Computed values

gaseous Mo(NHSi(OSiH3)3)Cl4; ωB97X-D3(BJ); dipole moment: 1.63 D
aqueous half-reaction [CrF(H2O)5]²⁺ + e⁻ ⇌ [CrF(H2O)5]⁺; LC-ωPBE-D3(BJ)/SMD//B3LYP-D4 with no outer waters and a literature proton hydration energy (remark: the same calculation in ωB97M-V/SMD missed its lab check; the method's mean absolute error on like measurements is 0.44 V); standard reduction potential vs SHE: -0.05 V